crystal; symmetry; case; method; result
tetragonal MgAg2SiTe4(100) slab; I-42m; thickness t = 15.7 Å; TASK; E_vac − E_VBM 5.72 eV
monoclinic ZrNbSe2Te2; P2/m; -; r²SCAN+D3(BJ); "unit-cell edge length a 6.449 Å; lattice parameter b 3.695 Å; c lattice constant 6.604 Å"
tetragonal ScRuRh2B; P4/mmm; neutral ruthenium monovacancy, supercell of 30 atoms; PBEsol; average DOS within approximately ±0.4 eV of the Fermi level 0.689 states/eV per atom
orthorhombic La5PAs4(010) slab; Immm; thickness t = 12.2 Å; vdW-DF3-opt1; average DOS within approximately ±0.2 eV of the Fermi level 0.050 states/eV per atom